DFT results

Within r2SCAN+rVV10//rev-vdW-DF2, the reaction HI* → H* + I* on Si-terminated tetragonal WSi2(112) precovered with 4.8 Cl per nm² (1.24 nm² cell) (remark: the same calculation in rev-vdW-DF2 missed its lab check on clean surfaces' barriers; the surface itself rearranges; the layer rearranges into a higher form than its reference, and a lower one may exist) is found to have an E_a of the reverse step, with the products adsorbed apart as the reference of 1.48 eV.
Within r2SCAN+rVV10//rev-vdW-DF2, the reaction Ir(PF3)* → Ir* + PF3* on Si-terminated IrSi(011) (axes b < a < c) precovered with 10.2 P per nm² (1.57 nm² cell) (remark: the same calculation in rev-vdW-DF2 missed its lab check on clean surfaces' barriers; the surface itself rearranges; the layer rearranges into a higher form than its reference, and a lower one may exist; an adsorbed state may be short-lived) is found to have an E_a of the reverse step, with the products adsorbed apart as the reference of 0.55 eV.
Within RPBE//rev-vdW-DF2, AlH(CH3)2* dissociating to Al(CH3)2* + H* on Al/Ni-terminated NiAl(110) at 3.0 Me-amd/nm² (1.64 nm² cell, Me-amd: N,N'-dimethylacetamidinate) (remark: the top lies below the separated reactants or products) is found to have an E_a of the reverse step, with the products adsorbed apart as the reference of 0.79 eV and an E_TS relative to the gas-phase reactant of 1.46 eV.
Within optB88-vdW//rev-vdW-DF2, CoCl2* dissociation to CoCl* and Cl* on the Al/Co-terminated CoAl(110) surface at a preadsorbed Al coverage of 14.3 nm⁻² (0.91 nm² cell) (remark: the same calculation in rev-vdW-DF2 missed its lab check on clean surfaces' barriers; the surface itself rearranges; an adsorbed state may be short-lived) is found to have an E_a of the reverse step, with the products adsorbed apart as the reference of 0.36 eV.
the surface reaction SiH2I2* → SiH2I* + I* on CsCl-type RuSi (110), Ru/Si-terminated, carrying 7.2 Cl per nm² beforehand (0.97 nm² cell) was studied in r2SCAN+rVV10//rev-vdW-DF2 (remark: the same calculation in rev-vdW-DF2 missed its lab check on clean surfaces' barriers; the layer rearranges into a higher form than its reference, and a lower one may exist; the surface itself rearranges; only an estimate, as no saddle converged), where its E_a of the reverse step, with the products adsorbed apart as the reference equals 0.95 eV.
Within optB88-vdW//rev-vdW-DF2, the reaction Ni(dmap)2* → Ni(dmap)* + dmap* on Ni/Si-terminated NiSi(111) precovered with 10.4 O per nm² (1.54 nm² cell, dmap: 1-dimethylamino-2-propoxide) (remark: the same calculation in rev-vdW-DF2 missed its lab check on clean surfaces' barriers; the surface itself rearranges; the layer rearranges into a lower form than its reference; the layer has a lower arrangement that the search missed; the barrier may be far too high, as the path may not begin at the reactant's lowest pose; counts from the reactant's rearranged layer; the top may be too high, as its layer is in a higher form than the reactant's; may include a further rebuilding of the surface; a lower path may have been missed) is found to have an E_a of the reverse step, with the products adsorbed apart as the reference of 4.82 eV.
Within RPBE//rev-vdW-DF2, the reaction Si2H6* → 2 SiH3* on Co/Si-terminated CoSi(100) precovered with 13.7 Si per nm² (1.17 nm² cell) is found to have an E_a of the reverse step, with the products adsorbed apart as the reference of 2.71 eV and an E_TS relative to the gas-phase reactant of 1.41 eV.
Within rev-vdW-DF2, the dissociation of adsorbed N2O into adsorbed NO and N on Ir(111) at an EtCp precoverage of 1.9 nm⁻² (1.61 nm² cell) (remark: this method missed its lab check on clean surfaces' barriers; the layer rearranges into a lower form than its reference) is found to have an E_a of the reverse step, with the products adsorbed apart as the reference of 1.65 eV.
the elementary step HCOOH* + F* ⟶ HCOO* + HF* on F-precovered Ru(0001) at 11.8 F per nm² (1.02 nm² cell) was studied in RPBE//rev-vdW-DF2 (remark: an adsorbed state may be short-lived; only an estimate, as no saddle converged), where its E_a of the reverse step, with the products adsorbed apart as the reference equals 0.99 eV.
bond cleavage in SiH3Cl* giving SiH2Cl* + H* on Si-terminated C54-TiSi2(111) after preadsorption of 5.9 I atoms nm⁻² (1.36 nm² cell) was studied in RPBE//rev-vdW-DF2 (remark: the surface itself rearranges; the layer has a lower arrangement that the search missed; the saddle has no imaginary mode on a rigid slab; the layer rearranges into a higher form than its reference, and a lower one may exist), where its E_a of the reverse step, with the products adsorbed apart as the reference equals 0.25 eV.
Within optB88-vdW//rev-vdW-DF2, the surface reaction HCOOH_ads → COOH_ads + H_ads on Mo(321) with 7.2 × 10¹⁴ cm⁻² of preadsorbed Cl (1.11 nm² cell) (remark: the same calculation in rev-vdW-DF2 missed its lab check on clean surfaces' barriers; the barrier may be too high, as the path starts above the reactants' lowest state) is found to have an E_a of the reverse step, with the products adsorbed apart as the reference of 1.11 eV and an E_TS(covered) − E_TS(clean), both relative to the gas phase of 1.01 eV.
Within RPBE//rev-vdW-DF2, Si2H6* splitting into 2 SiH3* on Si-terminated NbSi2(10-12) precovered with 6.5 Br per nm² (1.53 nm² cell) (remark: the surface itself rearranges; the layer rearranges into a higher form than its reference, and a lower one may exist; only an estimate, as no saddle converged) is found to have an E_a of the reverse step, with the products adsorbed apart as the reference of 1.80 eV and an E_TS relative to the gas-phase reactant of 2.69 eV.